## HgNiMn2O6 in R-3
r2SCAN+U results
density: 7.26 g/cc

## Si2B7P7 in R3m, (02-21) surface
r2SCAN meta-GGA results
remark: may be polar
surface formation energy: 1.75 J/m²

## Tl2InSbSe4 in R-3m
r2SCAN, of the electrons alone, at long wavelengths results
birefringence magnitude: 0.232
optical refractive index: 3.873

## Cu3Se4 in P-3m1, (0001) surface
r2SCAN+rVV10 results
surface formation energy: 0.27 J/m²